compound; functional; remark; thermodynamic threshold (T = 0 K) [eV]
gas-phase ion-pair formation e⁻ + SnH2Et2 → SnHEt2⁺ + H⁻ + e⁻; PBE0-D3(BJ)//ωB97X-D3(BJ); not checked against measurements; 8.99
F⁻ + NbF⁺ ion-pair channel of gas-phase NbF₂ under electron impact; r2SCAN-D4//ωB97X-D3(BJ); not checked against measurements; 10.70
the gas-phase ion-pair formation e⁻ + MoH5 → MoH4⁺ (rearranged) + H⁻ + e⁻; PBE0-D3(BJ)//ωB97X-D3(BJ); not checked against measurements; 9.35
electron-impact cracking of ZrH₂Cl gas to ZrHCl⁺ + H + 2e⁻; PBE0-D3(BJ)//ωB97X-D3(BJ); "not checked against measurements; a structure keeps a stray imaginary mode"; 10.05